r²SCAN+rVV10 predicts that the reaction CH3Cl(g) → CH3* + Cl* (dissociative adsorption; CH3 goes to the C atom and Cl to the Si atom) at an atom of a step's edge and a top atom bonded to it (bare C and bare Si) on otherwise H-covered 4H-SiC(0001) with bilayer steps (2.62 nm² cell) has a bond distance of the new C-C bond in the product state of 1.57 Å and a Cl–Si distance for the bond formed in the reaction, in the product of 2.08 Å.